Formula; Method; Remark; Result
ScAl3(111) (Pm-3m) on TiAl(101) (P4/mmm); r²SCAN+rVV10; -; "work of separation 3.48 J/m^2; d_min (film–substrate) 2.75 Å; contact potential difference 0.01 eV"
Al(111) (Fm-3m) on Pd(111) (Fm-3m); r²SCAN+rVV10; -; "work of separation 5.15 J/m^2; d_min (film–substrate) 2.51 Å; contact potential difference -1.28 eV"
CuInSe2(103) (I-42d)/CuAlTe2(103) (I-42d) interface, coincidence cell 2; HSE06; not checked against measurements; "band offset VBM(CuInSe2) − VBM(CuAlTe2) -0.31 eV; band offset CBM(CuInSe2) − CBM(CuAlTe2) -1.68 eV"
CdZnTe2(100) (P-4m2) [zincblende (110)]/Li3N(10-10) (P6/mmm) interface; r²SCAN+rVV10 with HSE06 band edges; -; "band offset VBM(CdZnTe2) − VBM(Li3N) -0.57 eV; band offset CBM(CdZnTe2) − CBM(Li3N) -1.05 eV"
film of Ni3Sb on 4H-SiC(0001); r²SCAN with HSE06 band edges; this method failed its lab check; "n-type barrier height 1.34 eV; p-type barrier height 1.79 eV"
amorphous B0.6Tm0.4O1.5 on 4H-SiC; r2SCAN; a learned potential made the glass; "density of the dielectric 5.327 g/cm^3; insulator ε∞ 2.838"
NaH(100) (Fm-3m) with a TiN(100) (Fm-3m) overlayer; r²SCAN+rVV10 with HSE06 band edges; this method failed a lab check: a barrier's change between two metals on one substrate; "n-type barrier height 1.28 eV; p-type barrier height 3.62 eV"
WTe2(001) (Pmn2_1) on ZnSnP2(110) (I-42d); r²SCAN+rVV10; this method failed a lab check: work of separation; work of separation 0.26 J/m^2
GaP(110) (F-43m) with a NbN(100) (Fm-3m) overlayer; r²SCAN+rVV10 with HSE06 band edges; this method failed a lab check: a barrier's change between two metals on one substrate; "n-type barrier height 1.42 eV; p-type barrier height 0.79 eV"
film of Er2Pt on Si(001); r²SCAN with HSE06 band edges; "this method failed its lab check; 4f levels left out"; "n-type barrier height 0.34 eV; p-type barrier height 0.78 eV"
InGaSb2(112) (P-4m2) [zincblende (110)] on AgGaTe2(110) (I-42d), coincidence cell 2; r²SCAN+rVV10; -; "work of separation 0.94 J/m^2; closest approach of atoms across the junction 2.64 Å; interfacial dipole -0.18 eV"
LaAlO3(11-20) (R-3c) on InTaO4(110) (P2/c); r²SCAN+rVV10; -; "work of separation 2.02 J/m^2; d_min (film–substrate) 1.91 Å; interfacial dipole 0.25 eV"
I4/mcm Ta2Si(101) on P21/c NdS2(100); r²SCAN+rVV10; this method failed a lab check: work of separation; work of separation 1.89 J/m^2
CdZnTe2(112) (P-4m2) [zincblende (110)]/CdSe(110) (F-43m) interface, coincidence cell 2; r²SCAN+rVV10; not checked against measurements; "band offset VBM(CdZnTe2) − VBM(CdSe) 0.85 eV; band offset CBM(CdZnTe2) − CBM(CdSe) 1.05 eV"
Rh(001) on SnO2(100) (rutile structure); r²SCAN+rVV10; -; metal–substrate distance 1.57 Å
film of MnSi on AlGaN2(000-1); r²SCAN with HSE06 band edges; this method failed its lab check; "n-type barrier height 0.89 eV; p-type barrier height 3.29 eV"
film of YNi3 on AlSb(001); r²SCAN with HSE06 band edges; this method failed its lab check; "n-type barrier height 0.53 eV; p-type barrier height 1.04 eV"
AlAs0.4375Sb0.5625/In0.5625Al0.4375As on InP(001); HSE06 with spin–orbit coupling; -; "band offset CBM(In0.5625Al0.4375As) − CBM(AlAs0.4375Sb0.5625) -0.478 eV; band offset VBM(AlAs0.4375Sb0.5625) − VBM(In0.5625Al0.4375As) 0.292 eV; theoretical band gap of AlAs0.4375Sb0.5625 1.480 eV; theoretical band gap of In0.5625Al0.4375As 1.293 eV"
C(110) (Fd-3m) on InGaAs2(100) (P-4m2) [zincblende (110)]; r²SCAN+rVV10; -; d_min (film–substrate) 2.00 Å
Ca3Pb/a-HfO2 interface; r²SCAN with HSE06 band edges; "a learned potential made the glass; doubtful"; p-type barrier height 4.688 eV
Pnma NiSi(111) on C2/c Li3TaO4(001); r²SCAN+rVV10; this method failed a lab check: work of separation; work of separation 1.28 J/m^2
largely disordered Ca3Ru on amorphous Al2O3; r2SCAN; "a learned potential made the glass; this method failed its lab check"; Φm,eff 3.143 eV
a-Si0.8Al0.2O1.9/1L-MoTe2; r2SCAN; "a learned potential made the glass; this method failed its lab check"; "density of the dielectric 2.261 g/cm^3; insulator ε∞ 2.173"
1L-MoTe2/NiTe2 interface; r²SCAN+rVV10 with HSE06 band edges; this method failed a lab check: a barrier's change between two contacts, against spectra; "n-type barrier height 0.725 eV; p-type barrier height 0.65 eV"
1L-arsenene/Ru(0001) interface; r²SCAN+rVV10; -; "unrelaxed work of separation W_sep 2.046 J/m^2; interlayer spacing at the contact 2.282 Å; WF of the contact 5.152 eV; shift of the vacuum level caused by the 2D overlayer -0.559 eV"
2D heterostructure WSSe/PtSe2; HSE06 with r²SCAN's spin-orbit shift; -; "theoretical band gap of PtSe2 1.741 eV; theoretical band gap of WSSe 1.904 eV"
interface of BiScO3 with SrSnxTi1−xO3 (x = 0.5) grown on SrSn0.5Ti0.5O3(001); a dielectric-dependent hybrid with spin–orbit coupling; this method failed a lab check: barrier for electrons; band offset CBM(SrSn0.5Ti0.5O3) − CBM(BiScO3) 0.560 eV
Na2Se(111) (Fm-3m) on Si2CN4(100) (Aea2); r²SCAN+rVV10; -; "work of separation 0.74 J/m^2; d_min (film–substrate) 2.21 Å; interfacial dipole -2.45 eV"
Bi(0001) on Y2SiO5(001) (X2 oxyorthosilicate structure); r²SCAN+rVV10; this method failed a lab check: a work of adhesion's change between two substrates; "work of separation 0.43 J/m^2; interfacial work of adhesion (bounded above by 2γ of the metal) 0.43 J/m^2; contact angle 67 deg"
PtTl on amorphous Al2O3; r2SCAN; "a learned potential made the glass; this method failed a lab check: effective work function on HfO₂"; Φm,eff 4.223 eV
La(111)/MnP-type NiSi(011); r²SCAN+rVV10; -; metal–substrate distance 1.85 Å
BAs(110) (F-43m) with a Sr(0001) (P6_3/mmc) overlayer; r²SCAN+rVV10 with HSE06 band edges; this method failed a lab check: a barrier's change between two metals on one substrate; "n-type barrier height 1.31 eV; p-type barrier height 0.44 eV"